First-principles data

## HfVSi2 (space group Pmmm)
AM05 results
electronic density of states near the Fermi level (within about 0.2 eV): 0.705 states/eV per atom
Fermi-surface average of v_F: 3.958 10⁵ m/s

## MoSb (space group P-6m2)
LDA results
electronic density of states near the Fermi level (within about 0.2 eV): 0.465 states/eV per atom
Fermi-surface average of v_F: 5.426 10⁵ m/s

## LiTaO3 (space group Pnma)
r²SCAN+rVV10 results
remark: doubtful: it includes the strain energy of another functional's geometry
heat of formation: -2.9 eV/atom
measured: LiTaO3 (hexagonal, R3c): formation enthalpy = -1419.2 kJ/mol (298 K)

## TiZrBa2O6 (space group P4/mmm), under uniaxial strain of +1.5% in the [110] direction, other dimensions fixed
MACE-MPA-0 (machine-learned potential) results
E_strained − E_unstrained: 2.715 meV per atom
uniaxial stress σ (positive in tension): 4.004 GPa

## CdSbS2Br (space group C2/m), +3% uniaxial strain parallel to [100]
r2SCAN results
E_strained − E_unstrained: 2.818 meV per atom
uniaxial stress σ (positive in tension): 1.172 GPa

## HfLiGa (space group P-6m2)
PET-OMAD-S (machine-learned potential) results
c44: 48.74 GPa
largest normal-mode wavenumber at the simulation cell's Brillouin-zone center: 483.0 cm-1
VRH Poisson's ratio: 0.248
isotropic aggregate V_P: 4.172 km s⁻¹
S-wave velocity of the polycrystalline material: 2.415 km s⁻¹
elastic Debye temperature θ_D: 313.9 K

## SnGeSeTe (space group Pm), [100], [010] shear strain component = +1.8%
GW (G0W0@PBEsol) results
calculated band gap: 0.7 eV

## Sn2Ag3Li3 (space group Pmm2)
PBE results
largest Li–ligand distance in the first coordination shell: 3.081 Å

## NaSbTe2 (space group P3m1)
PBE+D3(BJ) results
electron band mass: 0.22 m₀

## cubic PbTiO3 (space group Pm-3m)
PBEsol0 results
calculated band gap: 3.3 eV

## Bi3SbTe6, two-dimensional crystal, uniaxial strain of +1.2% parallel to the shortest primitive vector
CHGNet 0.3.0 (machine-learned potential) results
E_strained − E_unstrained: 0.166 meV per atom
uniaxial stress (tension positive): 0.132 N/m

## fluorite-type PtGa2 (space group Fm-3m)
PET-OMat-S (machine-learned potential) results
polycrystalline shear modulus in the Voigt-Reuss-Hill approximation: 19.68 GPa
VRH Young's modulus: 55.14 GPa
c11: 114.2 GPa
c12: 81.92 GPa
c44: 22.47 GPa